Simulation summary

TaTiRu2 (space group P4/mmm), (110) surface, 4.4 Å film; DFT (PBE); mean density of states in a window of roughly ±0.2 eV centred on E_F 0.805 states/eV per atom
Cs2NaAgF6 (space group I4/mmm, No. 139); DFT (PBE); formation energy from the elements -2.12 eV/atom
HfTiGa4 (space group I-4m2, No. 119), neutral gallium-on-titanium antisite defect (Ga_Ti), 24 atoms per supercell; DFT (PBE); mean density of states in a window of roughly ±0.4 eV centred on E_F 0.411 states/eV per atom
BiSb3Se4Te2, neutral selenium vacancy defect (Vac_Se) (site 3 of 4) in a sheet, 20 atoms per supercell; HSE06@PBE; ionization energy 5.06 eV
CaMoS2Cl(100) (space group I-4m2, No. 119), 7.6 Å slab; PET-OMat-S (machine-learned potential); surface energy per unit area 0.23 J/m²
Pb3ZrSn2O9 (space group Amm2, No. 38); DFT (r2SCAN); theoretical density 8.575 g/cc; mean NN distance 2.108 angstrom; a-axis lattice constant 4.117 angstrom; b-axis length 17.46 angstrom; unit-cell edge length c 5.897 angstrom; mean bond length at the Sn site for 5-fold coordination 2.053 angstrom
NbMo5(010) (space group Cmmm, No. 65), 20.0 Å slab; DFT-LDA; surface energy per unit area 3.28 J/m²
In3Te4 (space group R-3m, No. 166), two-dimensional structure, thickness 1 layer; DFT-LDA; vacuum work function 5.11 eV
MnCoPtNi (space group Imma); DFT (PBEsol) (remark: doubtful); mixing enthalpy with respect to Cmmm Co2PtNi and Cmmm Mn2PtNi -41.47 meV atom⁻¹
GeSiO4(100) (space group P-421m, No. 113), 8.5 Å slab; DFT-LDA; EA 5.62 eV
BN (space group P-6m2, No. 187), two-dimensional structure, 2L; DFT-LDA (remark: doubtful); EA 1.81 eV [expt.: BN (cubic, F-43m): electron affinity -0.3 eV]
CdZn2Te3(100) (space group I-4m2, No. 119), 4.4 Å slab; DFT (PBEsol); EA 3.25 eV
HfSnS4(110) (space group Imma, No. 74), 10.4 Å slab; PBE0@PBE; ionization energy 7.22 eV
SnHfO3 (space group R-3, No. 148), two-dimensional structure, 2L; DFT (PBEsol); EA 2.47 eV
Al4P3Sb (space group R3m, No. 160), neutral aluminum vacancy defect (Vac_Al) (site 4 of 4), 32 atoms per supercell; DFT-LDA; total spin moment m_s of the cell 1.073 μB; largest single-site spin moment (m_max) 0.489 μB
Ga4AsSb3 (space group P3m1), neutral As-on-Ga antisite (site 4 of 4), 32-atom cell, from the pure elements; DFT (PBE); formation energy 1.31 eV